HSE predicts that MgInBr2Cl (P4/mmm) (remark: doubtful: it includes the strain energy of another functional's geometry) has an energy of mixing from MgInCl3 and MgInBr3 in the Pm-3m structure of -4.157 meV/atom.